Simulation summary

Hf2MoN (Immm) was studied in r²SCAN, where its ΔE_f equals -0.7 eV atom⁻¹.

Within LDA, Na3Ag2AuF6 (C2/m) is found to have a ΔE_f of -1.9 eV atom⁻¹.

Os3RuSe8 (R-3) was studied in PBEsol, where its ΔE_f equals -0.3 eV atom⁻¹.

Within LDA, Ti4Ni3PtGe4 (P-43m) is found to have a ΔE_f of -0.8 eV atom⁻¹.

BaCd2CuO4 (Amm2) was studied in PBEsol, where its ΔE_f equals -1.2 eV atom⁻¹.

Within PBEsol, MgZn3Se3Te (P3m1) is found to have a ΔE_f of -0.7 eV atom⁻¹.

Within OFR2, W3Fe (Fm-3m) (remark: not the ground state) is found to have a ΔE_f of 0.2 eV atom⁻¹.

KTlInNbTe4 (I222) was studied in LDA (remark: doubtful: it includes the strain energy of another functional's geometry), where its ΔE_f equals -0.3 eV atom⁻¹.

Within PET-MAD-S 1.6 (machine-learned potential), ZnIn2GeN4 (Pm) is found to have a ΔE_f of -0.1 eV atom⁻¹.

TaPtAl (F-43m) was studied in mBEEF, where its ΔE_f equals -0.8 eV atom⁻¹.

Within BEEF-vdW, Hf3TiCN3 (P4mm) (remark: doubtful: it includes the strain energy of another functional's geometry) is found to have a ΔE_f of -1.5 eV atom⁻¹.

Within MACE-MPA-0 (machine-learned potential), VFe2ZnN (P4/mmm) (remark: not the ground state) is found to have a ΔE_f of -0.3 eV atom⁻¹.

Within BEEF-vdW, Zn2GeSiSb3As (P1) is found to have a ΔE_f of 0.0 eV atom⁻¹.

Within SCAN, lanthanum hafnate (C2/m) (remark: doubtful: it includes the strain energy of another functional's geometry) is found to have a ΔE_f of -3.8 eV atom⁻¹.

Within HSE06, Pd2Si (P-62m) (remark: doubtful: it includes the strain energy of another functional's geometry) is found to have a ΔE_f of -0.9 eV atom⁻¹. Experiment gives Pd2Si (P-62m) a formation enthalpy of -0.828 eV/atom (298 K).

Within r²SCAN, CsMgSbBr6 (P312) is found to have a ΔE_f of -1.5 eV atom⁻¹.

Within r²SCAN, ZrTa2C2 (Immm) is found to have a ΔE_f of -0.8 eV atom⁻¹.

Within MACE-MPA-0 (machine-learned potential), In2Al3P4Sb (Cm) is found to have a ΔE_f of -0.4 eV atom⁻¹.

Within RPA@r²SCAN, calcium fluoride (P4_2/mnm) is found to have a ΔE_f of -4.1 eV atom⁻¹. In experiments on CaF2 (fluorite, Fm-3m), the formation enthalpy is -1228 kJ/mol (298.15 K).

Within PBEsol, KAlGeO4 (I-4) is found to have a ΔE_f of -2.3 eV atom⁻¹.

Within LDA, MoRu3Ge2 (P4/mmm) is found to have a ΔE_f of -0.2 eV atom⁻¹.

TaV7W2Cr2 (I4mm) was studied in SevenNet-0 (machine-learned potential), where its ΔE_f equals -0.1 eV atom⁻¹.

Within PBEsol, Sn7Se4Te3 (R3m) is found to have a ΔE_f of -0.4 eV atom⁻¹.

Within PBEsol, MoNiGa (P-62m) is found to have a ΔE_f of -0.1 eV atom⁻¹.